At the optB88-vdW level, anhydrite (CaSO4) (+1% biaxial strain in (100), no Poisson relaxation) shows a calculated E_gap of 5.6 eV.
According to DFT (PBE), Ga2NP (R3m) has a volume of 16 Å3/atom.